Calculated properties

With r²SCAN, we obtain for Cu2ZnSiTeSe3 (Cm) an optical dielectric constant calculated with r2SCAN of 9.09.
Calculations on the gallium selenide GaSe2 (P21/c) with r²SCAN yield an optical dielectric constant calculated with r2SCAN of 6.25.